With rev-vdW-DF2, we obtain for the band of the antisymmetric Si-Cl stretch of Cl bonded to Si (one mode per cell) at the reacting site before the step O-H* + O-Si(nPr)Cl2* → (O)2Si(nPr)Cl* + HCl (earlier: Si(nPr)Cl3 binds at O-H and loses Cl as HCl) on amorphous SiO2 surface with 4.1 OH groups per nm² (A_cell = 1.5 nm²) (remark: not checked against measurements; one small patch, and a learned potential made the glass) an infrared intensity (per cell, field normal to the surface) of 4.2 km/mol.
With PBEsol, we obtain for the band of the bend of NH bonded to two Si (the higher in wavenumber of 2 such; 2 modes per cell) at the reacting site after the step N-H* + N-Hf(NH2)3* → (N)2Hf(NH2)2* + NH3 (earlier: HfCl4 binds at N-H and loses Cl as HCl, then NH3 replaces the grafted group's Cl with NH2, releasing HCl (three times)) on β-Si3N4(0001) with 6.0 NH2/nm² and 6.0 NH/nm² (A_cell = 1.5 nm²) (remark: not checked against measurements; the product may have lower forms) an infrared intensity (per cell, field normal to the surface) of 14 km/mol.
With rev-vdW-DF2, we obtain for the band of the Si-H stretch of SiH bonded to three Si (2 modes per cell) beside the reacting site before the step Ge2H6(g) → GeH3* + GeH3* (at two bonded surface atoms (bare Si and bare Ge)) on otherwise H-covered Si(110) (1.3 nm² cell) (remark: not checked against measurements) an infrared intensity (per cell, field normal to the surface) of 20 km/mol.
With PBEsol, we obtain for the band of the antisymmetric Si-C stretch of CH3 bonded to Si (mixed with the rock of CH3 bonded to Si; skeletal bend at Si bonded to two C, N and O; one mode per cell) at the reacting site after the step SiMe2(NMe2)2 → SiMe2(NMe2)* + NMe2* on adsorbate-free (-111) face of monoclinic-phase HfO2 (A_cell = 1.3 nm²) (remark: not checked against measurements; the product may have lower forms; rough, from few k-points) an infrared intensity (per cell, summed over both in-plane directions) of 110 km/mol.
Calculations on the band of the O-H stretch of hydrogen-bonded OH bonded to Al and In (one mode per cell) at the reacting site before the step O-H* + O-AlCl2* → (O)2AlCl* + HCl (earlier: AlCl3 monomer binds at O-H and loses Cl as HCl) on amorphous InGaZnO4 surface with 6.9 OH groups per nm² (A_cell = 1.2 nm²) with rev-vdW-DF2 (remark: not checked against measurements; one small patch, and a learned potential made the glass; other bonds also changed, which the equation doesn't show) yield an infrared intensity (per cell, field normal to the surface) of 190 km/mol.